| Formula | Symmetry | Case | expt. | Method | Remark | Result |
|---|---|---|---|---|---|---|
| Sn2S2SeTe | P3m1 | +1% biaxial strain in the (0001) plane | - | PBE+D3 | - | DOS near E_F (about ±0.2 eV) 0.233 states/eV per atom; strain energy E_s 1.542 meV atom⁻¹; mean in-plane stress (negative in compression) 0.977 GPa |
| Al4Ce | I4/mmm | - | - | rev-vdW-DF2+U | - | DOS near E_F (about ±0.2 eV) 1.571 states/eV per atom; spin polarisation near the Fermi level 52.21 %; largest atomic spin magnetic moment 0.596 μ_B |
| Hg2BaPAs | P4mm | - | - | PBEsol | - | DOS near E_F (about ±0.2 eV) 0.123 states/eV per atom |
| MoHfN2 | P-6m2 | - | - | PBEsol | - | DOS near E_F (about ±0.2 eV) 0.277 states/eV per atom; average Fermi velocity 2.505 10⁵ m/s; Voigt–Reuss–Hill shear modulus 196.4 GPa; Hill Young's modulus E_H 487.8 GPa; elastic stiffness coefficient c11 551.9 GPa; elastic stiffness coefficient c12 184.3 GPa |
| W3Ge2Si4 | Cm | +0.75% biaxial strain in the (001) plane | - | PBE | - | DOS near E_F (about ±0.2 eV) 0.160 states/eV per atom; strain energy E_s 2.231 meV atom⁻¹; mean in-plane stress (negative in compression) 3.373 GPa |
| Mn3Ga | Pm-3n | - | Mn3Ga (D0_22, I4/mmm): ordered moment = 3.29 μB (for Mn, 2b site, total magnitude, tilted 21 deg from c-axis, neutron diffraction) | WC | not the ground state; doubtful | DOS near E_F (about ±0.2 eV) 1.420 states/eV per atom; spin polarisation near the Fermi level 32.30 %; largest atomic spin magnetic moment 0.377 μ_B |
| InGa2PBi2 | I-4m2 | -1.5% biaxial strain in the (001) plane | - | rev-vdW-DF2 | doubtful: the average over energy may be far from the value at the Fermi level itself, and can even change the other way | DOS near E_F (about ±0.2 eV) 0.167 states/eV per atom |
| CuLi4AsF3 | P6/mmm | - | - | PBEsol | - | DOS near E_F (about ±0.2 eV) 0.446 states/eV per atom |
| CuCo | R-3m | - | - | PBE | - | DOS near E_F (about ±0.2 eV) 0.935 states/eV per atom; average Fermi velocity 3.524 10⁵ m/s; spin polarisation near the Fermi level -64.34 %; largest atomic spin magnetic moment 1.604 μ_B |
| NdZn2Si2 | I4/mmm | - | - | PBEsol | - | DOS near E_F (about ±0.2 eV) 1.466 states/eV per atom; spin polarisation near the Fermi level 70.19 %; largest atomic spin magnetic moment 3.117 μ_B |
| Ru2SrBaO6 | Amm2 | -0.75% biaxial strain in the (100) plane | - | PBE | - | DOS near E_F (about ±0.2 eV) 0.618 states/eV per atom; spin polarisation near the Fermi level -8.61 %; largest atomic spin magnetic moment 0.276 μ_B; strain energy E_s 1.446 meV atom⁻¹; mean in-plane stress (negative in compression) -2.160 GPa |
| hcp aluminium | - | - | - | PBE | - | DOS near E_F (about ±0.2 eV) 0.427 states/eV per atom; average Fermi velocity 14.67 10⁵ m/s |
| Hg2CaSb2 | I4/mmm | at 4 GPa | - | r2SCAN | - | DOS near E_F (about ±0.2 eV) 0.439 states/eV per atom |
| GePbCSn | R3m | - | - | rev-vdW-DF2 | - | DOS near E_F (about ±0.2 eV) 0.211 states/eV per atom; average Fermi velocity 4.946 10⁵ m/s |
| CaCu5-type Ni5Y | - | - | - | r2SCAN+rVV10 | - | DOS near E_F (about ±0.2 eV) 0.724 states/eV per atom; spin polarisation near the Fermi level -53.22 %; largest atomic spin magnetic moment 0.446 μ_B |
| CrB-type AlHf | - | - | - | LDA | - | DOS near E_F (about ±0.2 eV) 0.581 states/eV per atom; average Fermi velocity 4.592 10⁵ m/s |
| FeCoB2 | Pmc21 | -1.2% biaxial strain in the (001) plane | - | PBEsol | - | DOS near E_F (about ±0.2 eV) 0.569 states/eV per atom; spin polarisation near the Fermi level -59.19 %; largest atomic spin magnetic moment 1.040 μ_B; strain energy E_s 3.302 meV atom⁻¹; mean in-plane stress (negative in compression) -5.818 GPa |
| ZrHfN2 | Pmmn | +2% biaxial strain in the (001) plane, other dimensions held | - | PBE | - | DOS near E_F (about ±0.2 eV) 0.291 states/eV per atom; strain energy E_s 17.26 meV atom⁻¹; mean in-plane stress (negative in compression) 11.35 GPa |
| antifluorite diiridium phosphide | - | - | - | PBE | - | DOS near E_F (about ±0.2 eV) 0.306 states/eV per atom; average Fermi velocity 9.747 10⁵ m/s |
| Au2CuAg | P4/mmm | - | - | PBE+D3 | - | DOS near E_F (about ±0.2 eV) 0.278 states/eV per atom; average Fermi velocity 11.08 10⁵ m/s |
| Ta3NbSi4 | Pmmm | - | - | PW91 | - | DOS near E_F (about ±0.2 eV) 0.410 states/eV per atom |
| TiNiZn2 | P4/mmm | - | - | PBEsol | - | DOS near E_F (about ±0.2 eV) 0.867 states/eV per atom; average Fermi velocity 3.332 10⁵ m/s |
| Pt2Ni | Fm-3m | - | - | r2SCAN | - | DOS near E_F (about ±0.2 eV) 0.670 states/eV per atom; average Fermi velocity 3.312 10⁵ m/s; spin polarisation near the Fermi level -38.53 %; largest atomic spin magnetic moment 1.191 μ_B |
| LaMnAsBi | I4/mmm | - | - | r2SCAN | - | DOS near E_F (about ±0.2 eV) 1.027 states/eV per atom; largest atomic spin magnetic moment 3.670 μ_B |
| TaMo | Cmmm | on the lattice of WMo | - | LDA | - | DOS near E_F (about ±0.2 eV) 0.628 states/eV per atom; average Fermi velocity 7.380 10⁵ m/s |
| SnPbBa2O6 | P4/mmm | - | - | LDA | doubtful | DOS near E_F (about ±0.2 eV) 0.051 states/eV per atom |
| AlNbTiC | P-6m2 | +1% biaxial strain in the (0001) plane, other dimensions held | - | PW91 | - | DOS near E_F (about ±0.2 eV) 0.364 states/eV per atom |
| ZnPdBaAs2 | C2/m | +2.4% biaxial strain in the (001) plane, other dimensions held | - | PBE | - | DOS near E_F (about ±0.2 eV) 0.489 states/eV per atom; strain energy E_s 9.119 meV atom⁻¹; mean in-plane stress (negative in compression) 2.789 GPa |
| GaAgOSe | Pmm2 | at 2 GPa | - | PBE+D4 | - | DOS near E_F (about ±0.2 eV) 0.347 states/eV per atom; average Fermi velocity 6.025 10⁵ m/s |
| SnReS4 | P-6m2 | +3% uniaxial strain along [1-100], other dimensions held | - | PBE+D3(BJ) | - | DOS near E_F (about ±0.2 eV) 0.340 states/eV per atom; strain energy E_s 7.321 meV atom⁻¹; uniaxial normal stress (compression negative) 4.349 GPa |
| HfGeSi | Fdd2 | at 1.5 GPa | - | PBE | - | DOS near E_F (about ±0.2 eV) 0.312 states/eV per atom |
| rutile VO2 | P42/mnm | - | - | AM05 | - | DOS near E_F (about ±0.2 eV) 0.509 states/eV per atom; spin polarisation near the Fermi level 80.17 %; largest atomic spin magnetic moment 0.779 μ_B |